Simulation summary

| Formula | Symmetry | System | Theory | Remark | Result |
|---|---|---|---|---|---|
| reaction Ru(Me-amd)2(CO)2* → Ru(Me-amd)2(CO)* + CO* on Ru(10-15) | - | Me-amd: N,N'-dimethylacetamidinate | rev-vdW-DF2 | this method missed its lab check; DFT didn't follow the whole path | activation barrier from the adsorbed reactant 0.45 eV; energy of the transition state relative to the gas-phase reactant -5.22 eV |
| a-In–Ga–Zn–O with cation ratio In:Ga:Zn = 2:1:3 | - | O atom (bonded to 1 In, 1 Ga and 2 Zn; 3.04 Å from the defect) at an O vacancy holding one H (charge -1; as H on metal; the missing O was bonded to 1 In, 2 Ga and 1 Zn; nearest metals Ga at 1.3 Å, In at 1.7 Å, Zn at 2.7 Å, Ga at 3.1 Å and Zn at 3.3 Å) | DFT-r2SCAN | such values missed their lab check; a learned potential made the glass; metals trap two of the electrons, and in HSE06 such forms are almost never as stable as charge +1; the sign means little, as η is near 1 | quadrupole coupling C_Q of ¹⁷O -2.85 MHz; field-gradient asymmetry η 0.92 |
| bare NiSi (010) substrate (Pnma axes, b < a, c) | - | surface Ni atom (bonded to 4 Si, and to C and Zn of the adsorbate; 0.2 Å above the adsorbate-free surface's top heavy atom) beside reacted ZnMe2 (split into CH3Zn (on Ni and Si) and CH3 (on Si)), coverage = 0.89/nm2 | RPBE ΔSCF on r2SCAN+rVV10 geometries | its lab check passed, but had no case like this; the thin slab distorts; the surface is metastable, as it has a lower form; its calibration, in a metal, may not carry over; other products may be lower | core-level Ni 2p3/2 binding energy (from the Fermi level, calibrated to one measured line) 852.92 eV |
| Mo(PhEt) adsorbed on Mo(110) precovered with 8.0 O per nm² | - | 1.12 nm² cell, PhEt: ethylbenzene | optB88-vdW//rev-vdW-DF2 | the same calculation in rev-vdW-DF2 missed its lab check on clean surfaces | formation energy (against Mo(s), CH4(g) and H2(g)) 6.78 eV |
| first intermediate in the aqueous cleavage of the Y-O bond of YCl2(H2O)-OY(OH)2(H2O) (a cluster model of Y2O3) by H2O2 (keeping its O-O bond) | - | 3 further explicit waters, etchant at 1 mol/L, a path on which the metal first binds the new group; at this point: with the bond whole and a new group other than water on the metal | B3LYP-D4/C-PCM | - | Y-O distance (bond to the leaving group) 2.261 Å |
| bixbyite In2O3 | Ia-3 | N on O's site next to interstitial F, charge -1, spin 1/2, about C1 symmetry, nucleus: In with 5 O at 2.12 to 2.27 Å and 1 F at 2.22 Å, 2.57 Å from the atom with the most spin | DFT-HSE06 | a lower, rearranged state exists; the isotropic part lacks core polarization | isotropic ¹¹⁵In hyperfine coupling a -183 MHz; axial ¹¹⁵In hyperfine coupling b (A∥ = a + 2b) 12.1 MHz |
| surface reaction CH$_3$N(CH$_2$)NH$_2$(ads) → CH$_3$NCH$_2$(ads) + NH$_2$(ads) on Mo/N-terminated β-Mo$_2$N(001) | - | - | rev-vdW-DF2 | - | N-N distance in the transition state (breaking bond) 1.84 Å; magnitude of the transition state's imaginary frequency (rigid slab) 498 cm-1; net Bader charge on the adsorbate in the transition state -0.59 e; zero-point correction to the forward barrier -0.10 eV |
| the gas-phase reaction TaCl5(SMe2) → TaCl5 + Me2S | - | - | ωB97M-V//PBE0-D3(BJ) | not checked against measurements | bond dissociation enthalpy at 298 K 89.9 kJ/mol; Gibbs energy of reaction at 298 K and 1 bar 42 kJ/mol; Gibbs energy of reaction at 500 K and 1 bar 8 kJ/mol; Gibbs energy of reaction at 700 K and 1 bar -24 kJ/mol |
| amorphous In-Ga oxide (In:Ga = 2:1) | - | O atom (bonded to 3 In and 1 Ga at 2.00 to 2.27 Å), defect-free, quenched sample 2 | HSE06 on r2SCAN geometries | such values missed their lab check; a learned potential made the glass | quadrupole coupling C_Q of ¹⁷O -2.05 MHz |
| the gas-phase dissociation MoCl3Br2 → MoCl3Br + Br | - | - | B2GP-PLYP-D3(BJ)//ωB97X-D3(BJ) | not checked against measurements | bond dissociation energy at 0 K 1.52 eV |
| In$_5$LaRh | P4/mmm | r2SCAN-optimized geometry | DFT-HSE06 | - | product ρλ of resistivity and mean free path (constant mean free path, along a) 17.0 ×10⁻¹⁶ Ω m²; product ρλ of resistivity and mean free path (constant mean free path, along c) 25.9 ×10⁻¹⁶ Ω m²; product ρλ of resistivity and mean free path (constant mean free path, from the conductivity's mean over directions) 19.2 ×10⁻¹⁶ Ω m² |
| H-passivated Si(100)-2×1 with each dimer atom bonded to one H | - | Mo(CO)6 adsorbed, lateral cell area 1.18 nm², under 10 Pa of gas | transition-state theory on ωB97M-V//r2SCAN+rVV10 | not checked against measurements | log10 of the equilibrium fractional coverage by the intact molecule, ignoring reactions (250 °C) -8.7 |